When a Sc substitutional on Cu in CuSiO$_{3}$ (space group Pmma) (12.5% Sc) is calculated with DFT (LDA) (remark: not the ground state; doubtful: the moment doesn't fit the electron count, so bands are partly filled on this k-mesh), the total magnetic moment per cell is 1.693 μ_B and the largest on-site spin moment is 0.518 μ_B. When a neutral Ga interstitial in BaAuZn2Ga (space group I4mm) (25-atom cell, from the pure elements) is calculated with r2SCAN+D4, the formation enthalpy is 1.0 eV. We ran DFT-PBEsol on Sb substituting for Bi in Sc4ZrNi2Bi (space group Fmmm) (1 in 4) and found that its D(E) averaged from about 0.4 eV below to about 0.4 eV above E$_{F}$ is 1.102 states/eV per atom. When a neutral Sc-on-Se antisite (site 2 of 3) in Sc$_{6}$Se$_{5}$S (space group C2/m) (36-atom cell) is calculated with DFT-PBEsol, the D(E) averaged from about 0.4 eV below to about 0.4 eV above E$_{F}$ is 0.567 states/eV per atom. When Pt substituting for Au in Ta2AuAl (space group Immm) (1 in 9) is calculated with DFT-r2SCAN, the ΔE$_{sub}$ is -1.1 eV. We ran BLYP on La$_{3}$Pd$_{2}$CuAl$_{3}$ (space group P-62m) and found that its D(E) averaged from about 0.2 eV below to about 0.2 eV above E$_{F}$ is 0.600 states/eV per atom. We ran BEEF-vdW on a MgIn$_{2}$Ga$_{2}$(100) slab (space group P4/mbm) (10.8 Å film) and found that its work function is 4.3 eV. When a neutral N interstitial in 211 MAX phase V$_{2}$AlC (32-atom cell) is calculated with DFT-r2SCAN, the largest host-atom relaxation distance is 0.151 Å. We ran DFT-r2SCAN on Co substituting for Ni (next to 6 Fe and 6 Ni) in Fe2Ni7 (space group P-31m) (1 in 21) and found that its ΔE$_{sub}$ is 0.1 eV. We ran DFT-PBEsol on Cs$_{2}$TaBr$_{6}$ (space group Fm-3m) and found that its D(E) averaged from about 0.4 eV below to about 0.4 eV above E$_{F}$ is 0.747 states/eV per atom. When SnSi$_{4}$C (space group Imm2) is calculated with PET-MAD-S 1.6 (machine-learned potential), the Voigt–Reuss–Hill shear modulus is 58.12 GPa, the Hill Young's modulus E$_{H}$ is 146.1 GPa, the Hill-averaged Poisson ratio is 0.257, the empirically estimated Vickers hardness is 8.776 GPa, the polycrystalline longitudinal sound velocity is 6.969 km s⁻¹ and the aggregate shear-wave velocity V$_{S}$ is 3.984 km s⁻¹. We ran DFT-r2SCAN on Mg$_{3}$HfZr$_{2}$Ni$_{3}$ (space group Amm2) and found that its mean nearest-neighbour (NN) distance of hafnium for a coordination number of 11 is 2.938 Å.